DFT results

1. Mn<sub>2</sub>Ni<sub>3</sub>Si<sub>3</sub> in P2<sub>1</sub>/m: r²SCAN mass per unit volume 6.39 g/cc, energy relative to competing phases 59 meV/atom, cohesive energy of the solid 4.76 eV/atom, total density of states (TDOS) at E<sub>F</sub> 0.35 per eV per atom
2. potassium hexafluoroniobate(V) in Fm-3m: r²SCAN formation enthalpy -3.39 eV/atom
3. Mg2MnRuN4 in P2/m: r²SCAN atomic volume 9.5 Å³ per atom
4. K2LiSb3O9 in Pn-3: r²SCAN atomic volume 14.1 Å³ per atom
5. Ni2SeS in R3m: r2SCAN+rVV10 atomic volume 14.6 Å³ per atom
6. Al<sub>4</sub>SiW<sub>2</sub> in C2/m, (31-1)-oriented surface: r²SCAN surface energy σ 1.94 J m-2
7. ordered Ba<sub>0.5</sub>Ca<sub>0.5</sub>S in Pnma: r²SCAN atomic volume 28.4 Å³ per atom
8. Al<sub>2</sub>Co<sub>2</sub>Si in P-3m1, (0001)-oriented surface, no spin: r²SCAN E<sub>vac</sub> − E<sub>F</sub> 4.41 eV
9. ScPS4 in C2/c: r2SCAN+rVV10 formation enthalpy -1.07 eV/atom
10. zircon dysprosium orthovanadate: r²SCAN formation enthalpy -3.32 eV/atom
11. InReO4 in I41md: r²SCAN incompressibility 217 GPa
12. Ni<sub>2</sub>SbTe in P-6m2, (10-12)-oriented surface, no spin: r²SCAN surface energy σ 0.69 J m-2
13. BaCu<sub>2</sub>W in P-3: r²SCAN net magnetization 0.00 μ_B/atom
14. Nb<sub>7</sub>O<sub>9</sub>V<sub>2</sub> in P4/mmm: r²SCAN maximum on-site magnetic moment 1.44 Bohr magnetons, saturation magnetic polarisation J<sub>s</sub> 0.01 T, magnitude of the spin polarisation of the Fermi-level density of states 4 %
15. Cs2SiF6 in Fm-3m: HSE calculated minimum vertical gap between the valence and conduction bands 9.33 eV
16. Gd<sub>2</sub>O<sub>5</sub>Zn<sub>2</sub> in Pbcn: r²SCAN mass per unit volume 7.30 g/cc, energy relative to competing phases 89 meV/atom, cohesive energy of the solid 5.50 eV/atom
17. Te<sub>4</sub>TiZn<sub>2</sub> in Pnnm: r2SCAN+rVV10 formation enthalpy -0.56 eV/atom
18. Ag<sub>5</sub>AlS<sub>4</sub> in P-42<sub>1</sub>c: r2SCAN+rVV10 calculated electronic band gap 1.18 eV
19. ScIr2 in P63/mmc: r²SCAN incompressibility 239 GPa
20. O<sub>10</sub>Rh<sub>3</sub>V<sub>2</sub> in P-42<sub>1</sub>m: r2SCAN+rVV10 (remark: the magnetic order is undecided) maximum on-site magnetic moment 0.24 Bohr magnetons, saturation magnetic polarisation J<sub>s</sub> 0.07 T, magnitude of the spin polarisation of the Fermi-level density of states 9 %
21. AgCaCoF<sub>6</sub> in P-1: r2SCAN+U formation enthalpy -2.60 eV/atom
22. AgO<sub>5</sub>PRu in I4/mmm: r2SCAN+rVV10 atomic volume 10.9 Å³ per atom
23. BaCu<sub>3</sub>NbO<sub>5</sub> in P-1: r²SCAN mass per unit volume 5.87 g/cc, energy relative to competing phases 32 meV/atom, cohesive energy of the solid 5.39 eV/atom
24. K<sub>2</sub>O<sub>6</sub>RuTa in Fm-3m: r²SCAN formation enthalpy -2.16 eV/atom